[r2SCAN+rVV10] Cl-passivated Si(110), neutral S atom on Si's site, periodic surface cell, 1.25 nm² (remark: includes the strain of a crowded layer): bond length averaged over all bonds from a second-atomic-layer S atom to the host lattice = 2.30 Å, average bond length between S and its host neighbors in the fourth atomic layer = 2.48 Å, mean S–host bond length at a top-layer site stripped of its Cl = 2.28 Å